Calculated properties

formula & space group & case & method & remark & result \\
\hline
monoclinic CrCuAgF$_{6}$ & C2/c & (11$\bar{1}$) facet, a half layer of Ag termination above F and Cu & r2SCAN+U & - & surface energy 0.6 J/m2 \\
Sc2Rh5ZnB2 & P4/mbm & (110) surface, ending in half a plane of Zn over ScRh2 & r2SCAN meta-GGA & - & surface energy 2.1 J/m2 \\
monoclinic Zn$_{2}$HgTe$_{3}$ & Cc & point defect Fe$_{Zn}$, site 4a at 0.0 0.42 0.0 & r2SCAN+rVV10 with HSE06 band edges & further charges may be stable & unpaired electrons (charge +1) 5; unpaired electrons (charge 0) 4; unpaired electrons (charge -1) 3 \\
rhombohedral CaAl$_{2}$O$_{7}$B$_{2}$ & R$\bar{3}$c & point defect La$_{Ca}$ & HSE06 hybrid DFT & - & transition level above valence band (+1/0) 5.83 eV; transition level below conduction band (+1/0) 0.75 eV; transition level above valence band (0/-1) 6.14 eV; transition level below conduction band (0/-1) 0.44 eV \\
Sc$_{1.25}$Zr$_{3.75}$Sn$_{3}$ & P6$_{3}$/mcm & random solid solution & r2SCAN meta-GGA & - & mixing energy 9.1 meV/atom; interaction parameter 0.077 eV per shared site; density 6.85 g/cm³; volume above Vegard's law -0.3 % \\
chalcopyrite silver indium ditelluride & - & point defect In$_{i}$, in the growth that favours it most & r2SCAN+rVV10 with HSE06 band edges & - & formation energy with Fermi level in mid gap 1.54 eV \\
trigonal ytterbium oxide selenide (Yb$_{2}$O$_{2}$Se) & P$\bar{3}$m1 & (0001) facet, O termination above Yb & r2SCAN meta-GGA & - & outer atoms move out from slab middle (O) 0.04 Å \\
monoclinic CuTeSeCl & P2$_{1}$/c & - & r2SCAN+rVV10 & - & exfoliation energy 21.6 meV/Å²; exfoliation energy 104 meV/atom; layer ionisation energy 5.40 eV \\
NiAs-type molybdenum mononitride & P6$_{3}$/mmc & (10$\bar{1}$1) facet, a half layer of Mo termination above N & r2SCAN meta-GGA & - & outer atoms move out from slab middle (Mo) -0.17 Å \\
orthorhombic SnCu$_{3}$ & Cmcm & (130) facet, a half layer of Sn termination above a half layer of Cu, Cu, Cu, 2 Cu and 2 Sn and, on the other side, a half layer of Cu termination above a half layer of Sn, Cu, Cu, CuSn, 2 Cu, Cu, Cu, 2 Cu, 2 Sn, 2 Cu, Cu, Cu, 2 Cu, CuSn, Cu, Cu, 2 Sn, 2 Cu and Cu & r2SCAN meta-GGA & - & mean surface energy 1.02 J/m²; mean tensile surface stress averaged over directions 1.7 N/m \\
monoclinic indium gallium zinc oxide (InGaZnO$_{4}$) & P2/m & nearest-neighbor Zn$_{Ga}$–V$_{Ga}$ pair, an ordered alloy & HSE06 hybrid DFT & the host may rearrange around Zn_Ga–v_Ga(+2); Zn_Ga–v_Ga(+2) has rearranged away from the named sites; the host may rearrange around v_Ga(0); v_Ga can rearrange into a lower defect & binding energy (positive if they attract) (Fermi level at the valence band's top) 1.82 eV \\
trigonal SnSrTeO$_{6}$ & P312 & point defect N$_{O}$ & r2SCAN with HSE06 band edges & - & zero phonon line (hole capture at charge -1) 3.03 eV; relaxation energy (hole capture at charge -1) 1.17 eV; mean phonon energy (hole capture at charge -1) 55 meV; lower bound on the Huang Rhys factor (hole capture at charge -1) 21.1; classical barrier to nonradiative capture (hole capture at charge -1) 0.75 eV; emission peak if radiative (hole capture at charge -1) 1.87 eV \\
TlTaS3 & Pnma & interstitial Ta & r2SCAN with HSE06 band edges & further charges may be stable & transition level above valence band (+5/+4) 0.98 eV; transition level below conduction band (+5/+4) 0.11 eV; transition level above valence band (+4/+3) 1.02 eV; transition level below conduction band (+4/+3) 0.07 eV; transition level above valence band (+3/+2) 1.05 eV; transition level below conduction band (+3/+2) 0.04 eV \\
orthorhombic trichromium dicarbide (Cr$_{3}$C$_{2}$) & Cmcm & (100) facet, Cr$_{3}$C$_{2}$ termination above Cr$_{3}$C$_{2}$ & r2SCAN meta-GGA & - & tensile surface stress averaged over directions 1.5 N/m \\
orthorhombic LiBr·H$_{2}$O & Cmcm & Li$_{i}$ migration, ion charge: 1, path: the easiest & HSE06 on a learned potential's paths & - & migration barrier 0.23 eV \\
BaGe(AsO4)2 & C2/m & (001) surface, ending in half a plane of Ba over O & r2SCAN meta-GGA & - & filled surface states above valence top 0.16 eV; tensile surface stress averaged over directions -0.4 N/m \\
triclinic C$_{18}$H$_{10}$N$_{4}$O$_{4}$Zn & P$\bar{1}$ & (01$\bar{1}$) facet, H (out of OH) termination above H (out of ZnCH), C, C, H, a half layer of C, N, ZnC (out of ZnCH), C, O (out of OH) and N & r2SCAN+rVV10 & - & outer atoms move out from slab middle (H) -0.06 Å \\
monoclinic FeMgCuLaO$_{6}$ & Pc & - & r2SCAN meta-GGA & - & volume 11 Å³/atom \\
Pb2Ti3O8 & C2/m & (31-1) surface, ending in O over O and Ti, from the bulk band edges & HSE06 hybrid DFT & - & electron affinity 3.3 eV \\
monoclinic Zn$_{2}$Mg$_{3}$La & C2/m & (010) facet, Zn2Mg3La termination above Zn2Mg3La & r2SCAN meta-GGA & - & work function 3.5 eV \\
orthorhombic Na$_{2}$LuMoO$_{8}$P & Ibca & point defect F$_{O}$, site 16f at 0.04 0.13 0.77 & r2SCAN with HSE06 band edges & - & unpaired electrons (charge +1) 0.00; unpaired electrons (charge 0) 1; unpaired electrons (charge -1) 0.00 \\
hexagonal Ta$_{2}$Sr$_{4}$O$_{9}$ & P6$_{3}$/m & point defect La$_{Sr}$, site 2b at 0 0 0 & r2SCAN with HSE06 band edges & - & emission width at 300 K (hole capture at charge 0) 0.71 eV \\
delafossite copper scandium oxide & R$\bar{3}$m & (11$\bar{2}$0) facet, CuScO$_{2}$ termination above CuScO$_{2}$ & r2SCAN meta-GGA & - & tensile surface stress averaged over directions 0.1 N/m \\
monoclinic TaSrF$_{7}$ & P2$_{1}$/m & point defect Ti$_{Ta}$ & HSE06 hybrid DFT & - & transition level above valence band (+1/0) 0.57 eV; transition level below conduction band (+1/0) 7.27 eV; transition level above valence band (0/-1) 2.06 eV; transition level below conduction band (0/-1) 5.78 eV; transition level above valence band (-1/-2) 7.35 eV; transition level below conduction band (-1/-2) 0.50 eV \\